CuC2N3 (copper(I) dicyanamide) in Cmcm, no. 63 was studied in hybrid DFT (HSE06), where its theoretical VBM–CBM gap equals 3.4 eV.
Within r²SCAN+rVV10, Y8GeP3Te3 in R-3m is found to have an interband ε2 at 3 eV of 9.3 and an interband ε2 at 5 eV of 8.6.
Ti2Co2Pt2ZnAl in P-4m2 was studied in DFT (r2SCAN), where its heat of formation equals -0.8 eV atom⁻¹.
Lu3Ga5 in Pnma, no. 62 was studied in DFT (r2SCAN), where its Lu 5d orbital occupancy per atom equals 2.2, its lutetium 5d band centre (filled states only, Fermi level at zero) equals -2.34 eV, its Lu 4f orbital occupancy per atom equals 14, its lutetium 4f band centre (filled states only, Fermi level at zero) equals -4.87 eV, its Ga 4s orbital occupancy per atom equals 1.0 and its gallium 4s band centre (filled states only, Fermi level at zero) equals -6.41 eV.